DFT results

According to DFT-r2SCAN, Y₂AuGe₃ [Fmmm] has a plasma frequency of 3.09 eV, a rms Fermi velocity of 5.01 ×10⁵ m/s, a resistivity times mean free path of 28.3 ×10⁻¹⁶ Ω m², a lowest plasma frequency of 2.55 eV, a highest plasma frequency of 3.34 eV and a resistivity times mean free path along best axis of 24.7 ×10⁻¹⁶ Ω m².
At the DFT-r2SCAN level, YAlSn₂ [P4/mmm] shows a field gradient Vzz (Y) of 0.09 ×10²¹ V/m², a field gradient's asymmetry (Y) of 0.00, a field gradient Vzz (Al) of 1.79 ×10²¹ V/m², a field gradient's asymmetry (Al) of 0.00, a quadrupole coupling size (Al) of 6.35 MHz and a highest NQR line (Al) of 1.90 MHz.
At the DFT-r2SCAN level, TaNb₁₄Zn [P4/mmm] shows a mean Bader charge (Ta) of -0.13 e, a mean Bader charge (Nb) of 0.06 e and a mean Bader charge (Zn) of -0.73 e.
According to DFT-r2SCAN, KH₂PO₂ [C2/c] has a gap slope with pressure of 81.0 meV/GPa, a theoretical gap slope with log volume of -1.34 eV, a theoretical least direct gap slope with log volume of -1.34 eV and a hydrostatic bulk modulus of 16.5 GPa.
According to r²SCAN+rVV10, CsHg₂Br₅ [P2₁/m] has an elastic constant (C11) of 29.1 GPa, an elastic constant (C12) of 8.4 GPa, an elastic constant (C13) of 15.4 GPa, an elastic constant (C22) of 29.7 GPa, an elastic constant (C23) of 8.0 GPa and an elastic constant (C33) of 24.7 GPa.
At the DFT-r2SCAN level, BaZn₂Hf₂O₇ [I4/mmm] shows a shear modulus of 71.5 GPa, a Young's modulus of 188 GPa, a Poisson ratio of 0.31, a density of 8.01 g/cm³, a hydrostatic bulk modulus of 162 GPa and a universal anisotropy index of 0.54.
According to r²SCAN shifted to the HSE06 gap, MgZn2BeO4 [I-42m] has a refractive index at long wavelengths of 1.80, an electronic permittivity of 3.24, a refractive index at 589 nm of 1.83, a birefringence at long wavelengths of 0.017, a birefringence at 589 nm of 0.017 and a Abbe number of 35.
According to DFT-r2SCAN, Cs₃Sb₂(NO₃)₃F₆ [C2/c] has a gap slope with pressure of -175 meV/GPa, a theoretical gap slope with log volume of 2.66 eV, a theoretical least direct gap slope with log volume of 2.77 eV and a hydrostatic bulk modulus of 15.2 GPa.
According to DFT-r2SCAN, CePt₄In [F4̄3m] has a states at Fermi level with spin-orbit coupling of 0.85 per eV per atom.
According to r²SCAN+rVV10, FrLuTe₄ [P4/nbm] has a nearest neighbours (Te–Te) of 2.81 Å, a nearest neighbours (Lu–Te) of 3.15 Å and a nearest neighbours (Fr–Te) of 3.96 Å.
According to r²SCAN+U, CuMnSbO₆ [P4₂nm] has a shear modulus of 107 GPa, a Young's modulus of 276 GPa, a Poisson ratio of 0.28, a density of 6.09 g/cm³, a hydrostatic bulk modulus of 211 GPa and a universal anisotropy index of 1.9.
According to DFT-r2SCAN, HfPSe [Immm] has a mean Bader basin volume (Hf) of 12.7 Å³, a mean Bader basin volume (P) of 20.8 Å³ and a mean Bader basin volume (Se) of 23.1 Å³.
According to DFT-r2SCAN, Y₅Ni₆In₁₁ [Cmmm] has a resistivity times mean free path along worst axis of 63.7 ×10⁻¹⁶ Ω m².
According to r²SCAN+U, K2AgUCl8 [P2/m] has an electrons per atom (filled shells, K 3p) of 6.0, a band centre from the valence band top (filled shells, K 3p) of -12.42 eV, an electrons per atom (filled shells, Ag 4d) of 9.8, a band centre from the valence band top (filled shells, Ag 4d) of -1.53 eV, an electrons per atom (filled shells, U 6d) of 2.4 and an electrons per atom (filled shells, U 5f) of 2.6.
At the DFT-r2SCAN level, Ca₄AuBi [P2₁/m] shows an absorption of a small sphere in water (400 to 700 nm) of 24 μm²/μm³ and an absorption of a small sphere in water (700 to 1350 nm) of 7.8 μm²/μm³.
According to DFT-r2SCAN, ScCu₄Si₂ [P4₂/mnm] has a unscreened plasma energy of free electrons of 3.86 eV, a least unscreened plasma energy over polarisations of 3.31 eV, a lowest plasmon of 16.94 eV, a plasmonic quality −ε1/ε2 at 633 nm of 0.08, a sunlight absorbed by an opaque piece of 40 % and a daylight through a 10 nm film of 32 %.
At the DFT-r2SCAN level, VFePd₂ [P4/mmm] shows a magnetic moment of 0.19 μB/atom.
According to DFT-r2SCAN, CoPtB [Fdd2] has a states at the Fermi level of 0.51 per eV per atom.
According to r²SCAN+rVV10, RbHgRhCl₆ [P312] has a field gradient Vzz (Cl) of 16.5 ×10²¹ V/m², a field gradient's asymmetry (Cl) of 0.85, a quadrupole coupling size (Cl) of 32.6 MHz and a highest NQR line (Cl) of 18.2 MHz.
At the r²SCAN+rVV10 level, C₇H₈N₂O₄ [P1̄] shows an elastic constant (C44) of 10.1 GPa, an elastic constant (C55) of 11.0 GPa, an elastic constant (C66) of 2.0 GPa, an elastic constant (C14) of -2.3 GPa, an elastic constant (C15) of 2.3 GPa and an elastic constant (C16) of 0.4 GPa.
At the DFT-r2SCAN level, GdMn₁₂ [Imm2] shows an interband ε2 (3 eV) of 15 and an interband ε2 (5 eV) of 8.4.
According to r²SCAN+rVV10, C₁₀H₁₀Cl₂N₂ [P1̄] has an electron effective mass of 5.80 m_e.
At the r²SCAN + spin-orbit coupling level, monoclinic Rb₂KScF₆ shows a valence spin splitting of 0.00 meV, a valence spin splitting coefficient α of 0.00 eV Å, a conduction spin splitting of 0.00 meV and a conduction spin splitting coefficient α of 0.00 eV Å.
At the DFT-r2SCAN level, PtAu₆Zn₁₀ [P3̄1m] shows a resistivity times mean free path along worst axis of 16.1 ×10⁻¹⁶ Ω m².
According to DFT-r2SCAN, Sr2PbF6 [Immm] has a hole mass (along b) of 2.1 m_e and a hole mass (along a) of 2.5 m_e.
At the DFT-r2SCAN level, La₃Al₂Ge₂ [Immm] shows a shear modulus of 46.2 GPa, a Young's modulus of 112 GPa, a Poisson ratio of 0.22, a density of 5.57 g/cm³, a hydrostatic bulk modulus of 65.8 GPa and a universal anisotropy index of 0.34.
At the r²SCAN+U level, NiMnO2(OH) [Cmc21] shows a mean Bader charge (Ni) of 1.33 e, a mean Bader charge (Mn) of 1.79 e, a mean Bader charge (O) of -1.25 e and a mean Bader charge (H) of 0.63 e.
At the r²SCAN+rVV10 level, CsNa₂I₃ [Immm] shows a hole mass (along b) of 1.0 m_e, a hole mass (along a) of 2.1 m_e and a hole mass (along c) of 2.1 m_e.
At the DFT-r2SCAN level, CaIn2Sn6 [C2/m] shows a plasma frequency of 5.70 eV, a rms Fermi velocity of 8.96 ×10⁵ m/s, a resistivity times mean free path of 14.4 ×10⁻¹⁶ Ω m², a lowest plasma frequency of 4.74 eV, a highest plasma frequency of 6.34 eV and a resistivity times mean free path along best axis of 11.7 ×10⁻¹⁶ Ω m².
According to DFT-r2SCAN, NaLa2(CO3)3F [P-6m2] has a quadrupole coupling size (La) of 26.2 MHz, a highest NQR line (La) of 5.62 MHz, a field gradient Vzz (F) of 3.47 ×10²¹ V/m² and a field gradient's asymmetry (F) of 0.00.
At the DFT-r2SCAN level, ZrTiCuAu [P4mm] shows a states at the Fermi level of 0.60 per eV per atom.
According to DFT-r2SCAN, YPuS₃ [Pnma] has an effective density of valence states at 300 K of 8.9e+19 per cm³, a distance to the next valence band of its spin of 0.00 eV and a distance to the valence top of the other spin of 0.83 eV.